DFT results

We ran PW91 on a (001)-oriented surface of NiAl (nickel monoaluminide) [P213] (6.9 Å film) and found that its D(E) averaged from about 0.2 eV below to about 0.2 eV above E_F is 0.498 states/eV per atom.

When orthorhombic palladium monosilicide(100) (8.4 Å film) is calculated with PW91 (remark: doubtful: it includes the strain energy of another functional's geometry), the specific surface energy is 1.45 J/m^2.

When MoRuN2(100) [Pnnm] (4.9 Å film) is calculated with PBE, the D(E) averaged from about 0.2 eV below to about 0.2 eV above E_F is 0.719 states/eV per atom.

We ran mBJ on a neutral V-on-Hf antisite in HfVO4 [Pmn21] (24-atom cell) and found that its net spin magnetization integrated over the cell is 5 μB and its max. atomic spin moment m_s is 1.633 μB.

We ran WC on RuIr(110) [P4/mmm] (7.7 Å film) (remark: doubtful: it includes the strain energy of another functional's geometry) and found that its specific surface energy is 3.41 J/m^2.

We ran r²SCAN on a (110) slab of Li (metallic lithium) (about 11 Å thick) and found that its D(E) averaged from about 0.2 eV below to about 0.2 eV above E_F is 0.476 states/eV per atom.

We ran LDA on a 2D sheet of Sb4Se3Te3 [P2/m] (1 layer) and found that its CBM depth below vacuum is 4.79 eV.

We ran SevenNet-l3i5 (machine-learned potential) on the (110) surface of HfPdAl [F-43m] (4.3 Å film) and found that its specific surface energy is 1.52 J/m^2.

We ran RPBE on the (010) surface of TiTa [Cmmm] (9.2 Å film) and found that its calculated bandgap energy is 0.00 eV.

We ran PBE on rock-salt yttrium(III) nitride [Fm-3m] and found that its length of lattice vector a is 4.905 Å, its D_calc is 5.794 g/cm³, its ⟨d_NN⟩ is 2.452 Å and its mean N–neighbor distance (6 nearest neighbors) is 2.452 Å. Experimentally, it has a = 4.877 Å (NaCl type, 296 K) and a density of 5.89 g/cm³ (X-ray density).

We ran r2SCAN+D3(BJ)-ATM on a neutral vacant N site (Va_N) (next to 1 Hf and 5 Ti) in Hf2Ti3N5 [I4/mmm] (50-atom cell) and found that its D(E) averaged from about 0.4 eV below to about 0.4 eV above E_F is 0.376 states/eV per atom.

When HfZrCl8 [P-1] is calculated with PBE+D3(BJ), the length of lattice vector a is 6.318 Å, the lattice parameter b is 7.396 Å, the c-axis lattice parameter is 11.97 Å, the D_calc is 3.352 g/cm³, the ⟨d_NN⟩ is 2.386 Å and the mean Zr–neighbor distance (6 nearest neighbors) is 2.502 Å.